Calculated properties

Formula; Space group; System; Functional; Result
second intermediate in the aqueous cleavage of the Si-C bond of SiF3-CH2SiH3 (a cluster model of SiC or SiCO) by water (helped by ethylenediamine); -; "3 further explicit waters, etchant at 1 mol/L, associative path; at this point: adduct"; B3LYP-D4/C-PCM; distance between the central Si and the leaving C 1.942 angstrom
zinc-blende SiGe; F-43m; interstitial Mn, an ordered alloy, charge +1, spin 2, about C3v symmetry, nucleus: Si with 4 Ge at 2.39 to 2.46 Å and 1 Mn at 2.52 Å, 2.52 Å from the atom with the most spin, mean of 3 alike; HSE06; "net unpaired spin inside the atomic Voronoi polyhedron 0.025 electrons; integrated s spin density inside the atomic PAW sphere -0.003 electrons; p contribution to the site's PAW-sphere spin magnetisation 0.005 electrons; atomic d spin population ρd (PAW sphere) 0.003 electrons"